Calculated properties

r²SCAN predicts that the interface between HfSi and Si(100), with segregated Te has an areal energy density of the interface of 1.71 J m-2.
r2SCAN+rVV10 predicts that a Cu(111) coating on N-terminated tungsten carbide-type TaN(10−12) has a W_sep of 2.02 J m-2, a Wad (capped at 2γ_metal) of 2.02 J m-2, a Young contact angle θY of 85 ° and a separation between the metal and substrate slabs of 1.56 Å.
r2SCAN+rVV10 gives Cu(001) on N-ended Ta2N(0001) (ε-Fe2N structure) a W_sep of 2.10 J m-2, a Wad (capped at 2γ_metal) of 2.10 J m-2, a Young contact angle θY of 88 ° and a separation between the metal and substrate slabs of 1.57 Å.
r2SCAN+rVV10 gives Ni3Si(110) [Pm-3m]/AlAs(110) [F-43m] (remark: this method failed a lab check: work of separation) a W_sep of 2.80 J m-2.
r²SCAN gives TiSi on Si(111), with segregated Mg an areal energy density of the interface of 1.26 J m-2.
r²SCAN predicts that the interface between VB and β-Ga2O3(001) has an areal energy density of the interface of 2.48 J m-2.
r²SCAN gives the interface between ZrGe and 3C-SiC(100) an areal energy density of the interface of 1.81 J m-2.
r2SCAN+rVV10 predicts that an Ag(001) coating on Y2O3(110) (remark: this method failed a lab check: a work of adhesion's change between two substrates) has a W_sep of 0.91 J m-2, a Wad (capped at 2γ_metal) of 0.91 J m-2 and a Young contact angle θY of 107 °.
r2SCAN+rVV10 predicts that monolayer MoSSe (Se side down) on NbSe2 has a work of adhesion W_adh for rigid separation of 0.310 J m-2, a sheet-to-surface distance of 3.421 Å, a work function Φ of the contact of 5.755 eV and an E_vac(with sheet) − E_vac(without sheet) of 0.359 eV.
HSE06 + spin-orbit coupling predicts that the Hg0.25Cd0.5625Mg0.1875S0.6875Se0.3125–Zn0.0625Mg0.9375S0.25Se0.75 heterointerface (substrate: MgS0.125Se0.875(001)) has a ΔEc (second layer relative to the first layer) of 1.338 eV, a ΔEv (first layer relative to the second layer) of 0.474 eV, a calculated band gap of the first layer of 1.671 eV and a calculated band gap of the second layer of 3.483 eV.
r2SCAN+rVV10 with HSE06 band edges predicts that ScPO4(110) [I41/amd] with a NaBiO3(0001) [R-3] overlayer has a ΔEv (film relative to the substrate) of 1.49 eV and a ΔEc (film relative to the substrate) of -2.58 eV.
r2SCAN+rVV10 gives Cu6Sn5(001) [C2/c]/Nb(110) [Im-3m] a W_sep of 3.02 J m-2, a shortest interatomic distance across the interface of 2.54 Å and a work function difference (film minus the substrate) of -0.25 eV.
r2SCAN+rVV10 gives Ni3Sn4(001) [C2/m]/CuInSe2(110) [I-42d] a shortest interatomic distance across the interface of 2.41 Å and a dipole potential step across the interface of -0.32 eV.
r²SCAN predicts that the interface between crystalline TiAlN2 and amorphous Al2O3, with 7 O/nm² at the interface (remark: a learned potential made the glass) has a metal work function after separation from the dielectric of 5.914 eV.
r²SCAN predicts that the interface between SrSi and SiGe(100) has an areal energy density of the interface of 0.17 J m-2.
r2SCAN+rVV10 gives CdSnAs2(101) [I-42d]/CdSnP2(101) [I-42d], coincidence cell 3 a W_sep of 1.52 J m-2, a shortest interatomic distance across the interface of 2.53 Å and a potential energy step across the interfacial dipole layer of -0.10 eV.
r2SCAN+rVV10 predicts that NiGe(101) [Pnma]/SrZn2P2(0001) [P-3m1] (remark: this method failed a lab check: work of separation) has a W_sep of 1.61 J m-2.
r2SCAN+rVV10 with HSE06 band edges predicts that a Hf2S(0001) [P63/mmc]/SrZrO3(001) [Pnma] stack (remark: this method failed a lab check: a barrier's change between two metals on one substrate) has an electron barrier height of 0.38 eV and a hole barrier height of 4.93 eV.
r2SCAN+rVV10 with HSE06 band edges predicts that a Cu3Al(001) [Pmmn]/ZrS2(0001) [P-3m1] stack (remark: this method failed a lab check: a barrier's change between two metals on one substrate) has an electron barrier height of 0.23 eV and a hole barrier height of 1.44 eV.
r2SCAN+rVV10 predicts that GaAs(100) [F-43m] with an AlInP2(001) [P-4m2] [zincblende (100)] overlayer, coincidence cell 2 (remark: not checked against measurements) has a ΔEv (film relative to the substrate) of -0.62 eV and a ΔEc (film relative to the substrate) of 0.26 eV. In the lab, the interface of GaAs with In0.5Al0.5P shows a valence band offset of 0.62 eV (GaAs's edge is the higher) and a conduction band offset of 0.31 eV (In0.5Al0.5P's edge is the higher).
r²SCAN gives HfPt3 on AlN(000-1) an areal energy density of the interface of 2.00 J m-2.
r²SCAN gives the interface between crystalline Rh3Ti and amorphous Al2O3, with 4.5 O/nm² at the interface (remark: a learned potential made the glass; this method failed its lab check) a WF_eff of 5.276 eV.
r2SCAN with hybrid band edges predicts that amorphous Tm0.8Si0.2O1.37N0.15/4H-SiC (remark: a learned potential made the glass; 4f levels left out) has a valence band offset (VBO, barrier for holes) of 1.553 eV.
r2SCAN with HSE06 band edges gives the interface between Cr and N-terminated diamond(100) (remark: this method failed its lab check) an electron barrier height of 3.51 eV and a hole barrier height of 1.79 eV.
HSE06 + spin-orbit coupling gives InP/In0.5Al0.5As on InP(110) a ΔEc (second layer relative to the first layer) of 0.220 eV, a ΔEv (first layer relative to the second layer) of -0.185 eV, a calculated band gap of the first layer of 1.384 eV and a calculated band gap of the second layer of 1.420 eV.
r2SCAN+rVV10 gives P-6m2 MoP(0001) on F-43m ZnSe(110) a shortest interatomic distance across the interface of 2.53 Å and a dipole potential step across the interface of -0.10 eV.
r2SCAN+rVV10 predicts that P6/mmm VB2(10-11) on Cmcm CrB(111) has a W_sep of 3.71 J m-2, a shortest interatomic distance across the interface of 1.76 Å and a work function difference (film minus the substrate) of -0.41 eV.
a dielectric-dependent hybrid + spin-orbit coupling predicts that the β-AlIn0.25Ga0.75O3–β-Al0.25In0.25Ga1.5O3 heterointerface (substrate: β-Ga2O3(001)) has a ΔEc (second layer relative to the first layer) of -0.536 eV, a calculated band gap of the first layer of 5.706 eV and a calculated band gap of the second layer of 5.036 eV.
r2SCAN+rVV10 predicts that YPt3(110) [Pm-3m]/SrIn2P2(10-10) [P63/mmc] has a shortest interatomic distance across the interface of 2.19 Å and a dipole potential step across the interface of 1.71 eV.
r2SCAN+rVV10 gives Si(100) [Fd-3m]/CdSe(100) [F-43m] a W_sep of 1.58 J m-2, a shortest interatomic distance across the interface of 2.28 Å and a dipole potential step across the interface of -0.48 eV.
r2SCAN+rVV10 predicts that CoS2(100) [Pa-3]/Cu3Au(100) [Pm-3m] has a W_sep of 1.56 J m-2, a shortest interatomic distance across the interface of 2.30 Å and a work function difference (film minus the substrate) of -0.24 eV.
r2SCAN+rVV10 predicts that a Mo(110) coating on O-terminated PdCoO2(0001) has a separation between the metal and substrate slabs of 1.67 Å.